We ran r²SCAN on the (10-14) surface of MoB3 (R-3m) and found that its WF is 4.87 eV.